DFT results

amorphous SiO2 film surface with an areal OH density of 4.1/nm², reaction O-H* + MoO2Cl2 → O-MoO2Cl* + HCl at a full inhibitor layer of hexamethyldisilazane (bound by SiMe3(NHSiMe3) + H* → SiC3H9* + SiC3H11N; 2.8 per nm²), 1.45 nm² cell by r2SCAN+rVV10 (remark: one patch of a glass that a learned potential made; the slab has a lower form) => reacting H-Cl distance at the transition state 1.50 Å, reacting Mo-O distance at the transition state 2.00 Å, reacting O-H distance at the transition state 1.25 Å, reacting Mo-Cl distance at the transition state 2.91 Å